First-principles data

amorphous In-Ga-Zn-O (In:Ga:Zn = 4:1:1), O atom (bonded to 2 In and 1 Ga at 1.89 to 2.13 Å), pristine, quenched model 1
functional: r2SCAN
remark: such values missed their lab check; a learned potential made the glass
quadrupole coupling C_Q of ¹⁷O: 5.74 MHz
field-gradient asymmetry η: 0.11

amorphous InGaZnO4, O atom (neighbours Ga at 1.95 Å (which has 4 O), Zn at 2.11 Å (4 O), Zn at 2.17 Å (5 O), In at 2.20 Å (5 O); 2.24 Å from the defect) at an O vacancy (charge +2; the missing O was bonded to 1 In, 1 Ga and 2 Zn; nearest metals Zn at 1.9 Å, Ga at 2.4 Å, Zn at 2.5 Å, In at 2.6 Å and Ga at 3.4 Å)
functional: LAK on r2SCAN geometries
remark: such values missed their lab check; a learned potential made the glass; includes a lasting rearrangement of the glass
quadrupole coupling C_Q of ¹⁷O: -2.89 MHz
field-gradient asymmetry η: 0.49

amorphous In-Ga-Zn-O (In:Ga:Zn = 2:1:1), O atom (bonded to 2 In and 1 Ga; 2.52 Å from the defect) at an O vacancy holding one H (charge +1; as H on metal; the missing O was bonded to 1 In, 1 Ga and 2 Zn; nearest metals In at 1.9 Å, Zn at 2.0 Å, Zn at 2.1 Å, Ga at 2.2 Å and Ga at 3.6 Å)
functional: HSE06 on r2SCAN geometries
remark: such values missed their lab check; a learned potential made the glass
quadrupole coupling C_Q of ¹⁷O: -4.15 MHz

amorphous indium-zinc oxide (1:3 In:Zn), O atom (bonded to 2 In and 2 Zn; 3.24 Å from the defect) at an O vacancy (charge 0; the missing O was bonded to 2 In and 2 Zn; nearest metals Zn at 1.5 Å, In at 1.9 Å, In at 2.4 Å, Zn at 2.6 Å and Zn at 3.0 Å)
functional: r2SCAN
remark: such values missed their lab check; a learned potential made the glass; it may ionize in a larger cell; includes a lasting rearrangement of the glass
quadrupole coupling C_Q of ¹⁷O: 1.19 MHz
field-gradient asymmetry η: 0.69

amorphous In-Ga-Zn-O (In:Ga:Zn = 1:1:4), O atom (bonded to 2 In and 2 Zn; 3.57 Å from the defect) at interstitial H (charge +1; as a hydroxyl; nearest metals Zn at 2.5 Å, Zn at 2.5 Å, In at 2.6 Å, Zn at 2.7 Å and In at 2.7 Å)
functional: r2SCAN
remark: such values missed their lab check; a learned potential made the glass; includes a lasting rearrangement of the glass
quadrupole coupling C_Q of ¹⁷O: -2.29 MHz
field-gradient asymmetry η: 0.89

amorphous In-Ga-Zn oxide (In:Ga:Zn = 3:1:2), O atom (bonded to 2 In, 1 Ga and 1 Zn; to 2 In and 1 Ga without the defect; 3.28 Å from the defect) at interstitial H (charge +1; as a hydroxyl; nearest metals Zn at 2.3 Å, Zn at 2.3 Å, In at 2.6 Å, In at 2.9 Å and In at 3.0 Å)
functional: HSE06 on r2SCAN geometries
remark: such values missed their lab check; a learned potential made the glass
quadrupole coupling C_Q of ¹⁷O: 2.20 MHz

amorphous In-Ga oxide (In:Ga = 2:1), O atom (bonded to 2 In and 2 Ga; to 1 In and 2 Ga without the defect; 2.56 Å from the defect) at an O vacancy holding one H (charge +1; as H on metal; the missing O was bonded to 2 In and 1 Ga; nearest metals In at 2.0 Å, In at 2.1 Å, Ga at 2.8 Å, In at 3.1 Å and Ga at 3.2 Å)
functional: LAK on r2SCAN geometries
remark: such values missed their lab check; a learned potential made the glass; includes a lasting rearrangement of the glass
quadrupole coupling C_Q of ¹⁷O: 4.42 MHz

amorphous In-Ga-Zn oxide (In:Ga:Zn = 1:3:6), O atom (bonded to 1 Ga and 2 Zn; 2.62 Å from the defect) at an O vacancy holding one H (charge -1; as H on metal; the missing O was bonded to 1 Ga and 3 Zn; nearest metals Zn at 1.4 Å, Zn at 1.4 Å, Zn at 1.6 Å, Zn at 3.4 Å and Zn at 3.4 Å)
functional: r2SCAN
remark: such values missed their lab check; a learned potential made the glass; metals trap two of the electrons, and in HSE06 such forms are almost never as stable as charge +1
quadrupole coupling C_Q of ¹⁷O: 4.83 MHz
field-gradient asymmetry η: 0.59

amorphous In-Ga-Zn-O (In:Ga:Zn = 4:2:3), O atom (bonded to 1 In, 1 Ga and 1 Zn; 3.83 Å from the defect) at an O vacancy holding one H (charge -1; as H on metal; the missing O was bonded to 2 In and 2 Zn; nearest metals Zn at 1.8 Å, Zn at 1.9 Å, In at 2.1 Å, In at 2.5 Å and Zn at 3.6 Å)
functional: r2SCAN
remark: such values missed their lab check; a learned potential made the glass; it may ionize in a larger cell; metals trap two of the electrons, and in HSE06 such forms are almost never as stable as charge +1; the sign means little, as η is near 1
quadrupole coupling C_Q of ¹⁷O: 4.36 MHz
field-gradient asymmetry η: 0.91

amorphous In-Ga-Zn-O (In:Ga:Zn = 3:1:1), O atom (bonded to 2 In, 1 Ga and 1 Zn; 2.73 Å from the defect) at an O vacancy holding one H (charge -1; as H on metal; the missing O was bonded to 2 In and 1 Zn; nearest metals In at 1.6 Å, In at 2.1 Å, In at 2.2 Å, Zn at 2.6 Å and Zn at 3.1 Å)
functional: LAK on r2SCAN geometries
remark: such values missed their lab check; a learned potential made the glass; it may ionize in a larger cell; metals trap two of the electrons, and in HSE06 such forms are almost never as stable as charge +1
quadrupole coupling C_Q of ¹⁷O: -1.98 MHz

amorphous In-Ga oxide (In:Ga = 1:5), O atom (bonded to 2 In and 2 Ga at 1.95 to 2.24 Å), defect-free, quenched sample 2
functional: HSE06 on r2SCAN geometries
remark: such values missed their lab check; a learned potential made the glass
quadrupole coupling C_Q of ¹⁷O: 3.08 MHz

amorphous Ga-Zn oxide (Ga:Zn = 1:1), O atom (bonded to 2 Ga; 2.79 Å from the defect) at an O vacancy (charge 0; the missing O was bonded to 1 Ga and 3 Zn; nearest metals Zn at 1.5 Å, Ga at 1.7 Å, Zn at 1.8 Å, Zn at 2.5 Å and Ga at 3.3 Å)
functional: LAK on r2SCAN geometries
remark: such values missed their lab check; a learned potential made the glass
quadrupole coupling C_Q of ¹⁷O: -4.40 MHz

amorphous In-Ga oxide (In:Ga = 3:1), O atom (bonded to 1 In and 2 Ga at 1.87 to 2.19 Å), defect-free, quenched sample 3
functional: r2SCAN
remark: such values missed their lab check; a learned potential made the glass
quadrupole coupling C_Q of ¹⁷O: -3.98 MHz
field-gradient asymmetry η: 0.70

amorphous In2O3, O atom (neighbours In at 2.10 Å (which has 4 O), In at 2.12 Å (5 O), In at 2.21 Å (5 O); 2.67 Å from the defect) at an O vacancy holding one H (charge +1; as H on metal; the missing O was bonded to 3 In; nearest metals In at 2.2 Å, In at 2.2 Å, In at 2.3 Å, In at 3.8 Å and In at 3.8 Å)
functional: LAK on r2SCAN geometries
remark: such values missed their lab check; a learned potential made the glass
quadrupole coupling C_Q of ¹⁷O: 4.81 MHz
field-gradient asymmetry η: 0.31

amorphous gallium-zinc oxide (2:1 Ga:Zn), O atom (bonded to 3 Ga; 2.70 Å from the defect) at an O vacancy holding one H (charge -1; as H on metal; the missing O was bonded to 3 Ga; nearest metals Ga at 1.4 Å, Ga at 1.6 Å, Ga at 2.2 Å, Ga at 3.4 Å and Zn at 3.4 Å)
functional: LAK on r2SCAN geometries
remark: such values missed their lab check; a learned potential made the glass; metals trap two of the electrons, and in HSE06 such forms are almost never as stable as charge +1
quadrupole coupling C_Q of ¹⁷O: 4.55 MHz

amorphous In-Ga-Zn-O (In:Ga:Zn = 1:4:1), O atom (bonded to 2 In and 1 Ga at 1.84 to 2.24 Å), pristine, quenched model 1
functional: LAK on r2SCAN geometries
remark: such values missed their lab check; a learned potential made the glass
quadrupole coupling C_Q of ¹⁷O: 5.03 MHz

amorphous In-Ga-Zn-O (In:Ga:Zn = 1:1:2), O atom (bonded to 1 Ga and 2 Zn; 3.71 Å from the defect) at interstitial H (charge -1; as a hydroxyl; nearest metals Ga at 2.3 Å, Zn at 2.4 Å, Zn at 2.5 Å, Ga at 2.6 Å and In at 2.8 Å)
functional: r2SCAN
remark: such values missed their lab check; a learned potential made the glass; metals trap two of the electrons, and in HSE06 such forms are almost never as stable as charge +1; includes a lasting rearrangement of the glass; the sign means little, as η is near 1
quadrupole coupling C_Q of ¹⁷O: 4.58 MHz
field-gradient asymmetry η: 0.96